* trigonal HfTaS2Te2 in P3m1, trigonal, V_Hf^0, 24-atom cell, from the pure elements: rVV10 formation enthalpy 3.63 eV
* orthorhombic Pb2SeTe in Pmmn, orthorhombic, I_Te, 1 in 8: vdW-DF2 (remark: doubtful: it includes the strain energy of another functional's geometry) substitution energy E_sub -0.31 eV
* monoclinic Y2PtZn5 in P21/m, monoclinic, V_Zn^0 (7-fold site), 32-atom cell: SOGGA11 density of states N(E) averaged over approximately E_F ± 0.4 eV 0.522 states/eV per atom
* hexagonal Sr2CoCuP2(11-20) in P-6m2, hexagonal, 7.8 Å film: MS1 ionization potential 2.97 eV